When Li2AlIrO4 [P2/m] (+2% biaxial strain in the (100) plane, other dimensions held) is calculated with MACE-MPA-0 (machine-learned potential), the strain energy per atom is 8.769 meV atom⁻¹ and the mean in-plane stress σ_∥ (positive = tensile) is 7.357 GPa.
We ran r²SCAN on K3P [P63/mmc] (ε_biax = +1.2% in the (0001) plane) and found that its strain energy per atom is 1.166 meV atom⁻¹ and its mean in-plane stress σ_∥ (positive = tensile) is 0.473 GPa.